Calculated properties

Formula & Symmetry & System & Theory & Remark & Result \\
\hline
alpha-CaF$_2$ & - & Sc-on-Ca substitution ($\mathrm{Sc_{Ca}}$) & HSE & this method missed its lab check on levels & emission FWHM at room temperature for hole capture in charge state 0 0.82 eV \\
ordered Sc$_{0.125}$Al$_{0.875}$N & Cm & Hf-on-Al substitution ($\mathrm{Hf_{Al}}$), alloy with ordered site occupancy, 2a crystallographic site with 4 adjacent nitrogen atoms, 1.91 Å away on average & HSE & a lower state may be missing; this method missed its lab check on levels & emission FWHM at room temperature for hole capture in charge state 0 0.64 eV \\
cubic BAs & - & Ni-on-B substitution ($\mathrm{Ni_{B}}$) & DD-RSH-CAM & this method missed its lab check on levels & luminescence band width at room temperature for capture of an electron by the defect with charge 0 0.24 eV \\
zinc-blende AlAs & - & Ru-on-Al substitution ($\mathrm{Ru_{Al}}$) & DD-RSH-CAM & - & luminescence band width at room temperature for capture of an electron by the defect with charge +1 0.28 eV \\
GaAl7N8 & Cm & As on N's site, an ordered alloy, on the 2a site with 3 Al + 1 Ga neighbours at a mean 1.91 Å & HSE & - & luminescence band width at room temperature for capture of an electron by the defect with charge +1 0.53 eV \\
ZnInGaO$_4$ & R3m & Au-on-Zn substitution ($\mathrm{Au_{Zn}}$) & HSE & - & emission FWHM at room temperature for hole capture in charge state 0 0.67 eV \\
YAG (Y$_3$Al$_5$O$_{12}$) & - & Ru-on-Y substitution ($\mathrm{Ru_{Y}}$) & DD-RSH-CAM & - & emission FWHM at room temperature for hole capture in charge state -1 0.80 eV \\
cubic Dy$_2$O$_3$ & - & N at an interstitial site ($\mathrm{N_{i}}$) & HSE & a lower state may be missing; this method missed its lab check on levels & emission FWHM at room temperature for hole capture in charge state -1 0.82 eV \\
CuAu-I Ga$_{0.5}$Al$_{0.5}$As & - & Au-on-Ga substitution ($\mathrm{Au_{Ga}}$), alloy with an ordered atomic arrangement & HSE & - & emission FWHM at room temperature for hole capture in charge state -2 0.19 eV \\
ordered In$_{0.75}$Al$_{0.25}$As & P-43m & Na-on-In substitution ($\mathrm{Na_{In}}$), alloy with an ordered atomic arrangement & HSE & may be too deep; a charge may not be stable & luminescence band width at room temperature for capture of an electron by the defect with charge -1 0.29 eV \\
cubic Y2O3 & Ia-3 & Zn on Y's site, on the 24d site with 6 O neighbours at a mean 2.28 Å & DD-RSH-CAM & a charge may not be stable; this method missed its lab check on levels & luminescence band width at room temperature for capture of an electron by the defect with charge 0 0.72 eV \\
cubic SrTiO3 & Pm-3m & B on Sr's site & DD-RSH-CAM & this method missed its lab check on levels & emission FWHM at room temperature for hole capture in charge state 0 0.72 eV \\
anosovite-type Ta$_3$N$_5$ & - & Cu at an interstitial site ($\mathrm{Cu_{i}}$) & HSE & a lower state may be missing; this method missed its lab check on levels & luminescence band width at room temperature for capture of an electron by the defect with charge +2 0.49 eV \\
BN & F-43m & Na on B's site & DD-RSH-CAM & - & luminescence band width at room temperature for capture of an electron by the defect with charge -1 0.71 eV \\
cubic BP & - & W-on-B substitution ($\mathrm{W_{B}}$) & DD-RSH-CAM & - & luminescence band width at room temperature for capture of an electron by the defect with charge +1 0.23 eV \\
4H-SiC & - & F-on-C substitution ($\mathrm{F_{C}}$), lattice site of multiplicity 2 and Wyckoff letter b, bonded to 4 Si, bond lengths averaging 1.88 Å & DD-RSH-CAM & a charge may not be stable & luminescence band width at room temperature for capture of an electron by the defect with charge +2 0.48 eV \\
B-Nb$_2$O$_5$ & C2/c & In-on-Nb substitution ($\mathrm{In_{Nb}}$) & DD-RSH-CAM & - & luminescence band width at room temperature for capture of an electron by the defect with charge -1 0.82 eV \\
GeAsSe & Pnna & B-on-Se substitution ($\mathrm{B_{Se}}$) & DD-RSH-CAM & - & emission FWHM at room temperature for hole capture in charge state -1 0.25 eV \\
cristobalite-like GeSe$_2$ & I-42d & P at an interstitial site ($\mathrm{P_{i}}$) & DD-RSH-CAM & a lower state may be missing; this method missed its lab check on levels & luminescence band width at room temperature for capture of an electron by the defect with charge 0 0.46 eV \\
ordered Ge$_{0.25}$Si$_{0.75}$ & P-4m2 & Ba-on-Ge substitution ($\mathrm{Ba_{Ge}}$), alloy with an ordered atomic arrangement & DD-RSH-CAM & this method missed its lab check on levels & emission FWHM at room temperature for hole capture in charge state -1 0.16 eV \\
alpha-Ga$_2$O$_3$ & R-3c & Zn-on-Ga substitution ($\mathrm{Zn_{Ga}}$) & HSE & a charge may not be stable; not checked against measurements & luminescence band width at room temperature for capture of an electron by the defect with charge 0 0.55 eV \\
ferroelectric orthorhombic HfO$_2$ & - & Cu-on-Hf substitution ($\mathrm{Cu_{Hf}}$) & HSE & this method missed its lab check on levels & emission FWHM at room temperature for hole capture in charge state -3 0.77 eV \\
rutile SnO$_2$ & P4$_2$/mnm & Ga-on-Sn substitution ($\mathrm{Ga_{Sn}}$) & HSE & a charge may not be stable; not checked against measurements & luminescence band width at room temperature for capture of an electron by the defect with charge 0 0.69 eV \\
wurtzite GaN & P6$_3$mc & Mn at an interstitial site ($\mathrm{Mn_{i}}$) & HSE & a lower state may be missing; this method missed its lab check on levels & emission FWHM at room temperature for hole capture in charge state +1 0.76 eV \\
rutile MgF$_2$ & P4$_2$/mnm & Cu at an interstitial site ($\mathrm{Cu_{i}}$) & DD-RSH-CAM & a lower state may be missing; this method missed its lab check on levels & emission FWHM at room temperature for hole capture in charge state +1 0.95 eV \\
zinc-blende GaP & F-43m & Ge on P's site & DD-RSH-CAM & this method missed its lab check on levels & luminescence band width at room temperature for capture of an electron by the defect with charge 0 0.28 eV \\
wurtzite CdS & P63mc & C on Cd's site & HSE & - & luminescence band width at room temperature for capture of an electron by the defect with charge +2 0.38 eV \\
anatase TiO$_2$ & - & Cr-on-Ti substitution ($\mathrm{Cr_{Ti}}$) & HSE & this method missed its lab check on levels & luminescence band width at room temperature for capture of an electron by the defect with charge 0 0.73 eV \\
alpha-Al2O3 & R-3c & Sr on Al's site & HSE & a lower state may be missing; a charge may not be stable; not checked against measurements & luminescence band width at room temperature for capture of an electron by the defect with charge 0 0.94 eV \\
zinc-blende ZnSe & F-43m & C-on-Se substitution ($\mathrm{C_{Se}}$) & DD-RSH-CAM & - & emission FWHM at room temperature for hole capture in charge state -2 0.39 eV \\
3R-MoS2 & R3m & interstitial Ni & HSE & a lower state may be missing; this method missed its lab check on levels & luminescence band width at room temperature for capture of an electron by the defect with charge +1 0.23 eV \\
2H-WS$_2$ & P6$_3$/mmc & F-on-S substitution ($\mathrm{F_{S}}$) & DD-RSH-CAM & this method missed its lab check on levels & luminescence band width at room temperature for capture of an electron by the defect with charge +1 0.40 eV \\